Calculated properties

When Zn16NbSi15O48 (P1) is calculated with r2SCAN meta-GGA (remark: the magnetic order is undecided), the net moment is 0.01 μB per atom.